Simulation summary

r2SCAN meta-GGA gives Ti$_{2}$BO (space group P-6m2) a bulk modulus of 225 GPa.
r2SCAN meta-GGA predicts that Ca$_{8}$Sn$_{2}$Te$_{9}$ (space group R-3m) has a net magnetic moment μ of 0.00 μ_B/atom.
r2SCAN meta-GGA gives NaLiTa4Te3 (space group Cmcm) a calculated VBM–CBM gap of 0.00 eV.
r2SCAN meta-GGA predicts that the (110) surface of Zr2Ni2Sn (space group P4/mbm) (no spin) has a γ$_{surf}$ of 1.84 J/m^2.
the study of adsorption in HSE06+D4 (starting from r2SCAN+rVV10's structures) gives the (0001) facet of indium triphosphide (InP$_{3}$) (space group R-3m) a H adsorption energy (HSE06+D4) of -0.07 eV, a CH$_{3}$ adsorption energy (HSE06+D4) of 0.16 eV and a difference in adsorption energies (H minus CH$_{3}$) at the HSE06-D4 level of -0.23 eV.
r2SCAN meta-GGA predicts that Mn2FeH6 (space group Fm-3m) has a bulk modulus of 94 GPa.
r2SCAN meta-GGA predicts that the (102) facet of CuAl$_{2}$PN$_{4}$ (space group Pmc2$_{1}$) has a γ$_{surf}$ of 2.25 J/m^2.
r2SCAN meta-GGA gives a neutral vacant magnesium site (VMg) in Na$_{2}$MgPt$_{3}$ (space group P6$_{3}$/mmc) (Mg-rich) a formation energy E$_{f}$ of 2.11 eV.
r2SCAN meta-GGA gives the (001) facet of Ca$_{7}$Cu$_{8}$NiO$_{16}$ (space group Amm2) (remark: may be polar) a γ$_{surf}$ of 1.15 J/m^2.
r2SCAN meta-GGA gives HoAgO$_{2}$ (space group P6$_{3}$/mmc) a V/N of 16.2 Å³ per atom.
r2SCAN meta-GGA gives AlZr3Si2Se3 (space group P21/m) an elastic shear modulus of 74 GPa and a Young's modulus of elasticity of 180 GPa.
r2SCAN+rVV10 predicts that K$_{6}$LiMg$_{4}$AlSb$_{2}$As$_{4}$ (space group C222) has a bulk modulus of 29 GPa.
r2SCAN+rVV10 predicts that the (22-3) facet of Cd$_{2}$Al$_{2}$Te$_{5}$ (space group C2) has a γ$_{surf}$ of 0.48 J/m^2.
r2SCAN meta-GGA predicts that Zr$_{5}$Ge$_{3}$Te (space group P2$_{1}$/c) has an elastic shear modulus of 65 GPa and a Young's modulus of elasticity of 166 GPa.
r2SCAN meta-GGA predicts that Ni$_{7}$RhAs$_{7}$Se$_{8}$S (space group P1) has an elastic shear modulus of 60 GPa and a Young's modulus of elasticity of 150 GPa.
r2SCAN meta-GGA predicts that Ca$_{2}$IrSi$_{3}$ (space group P6/mmm) has a net magnetic moment μ of 0.00 μ_B/atom.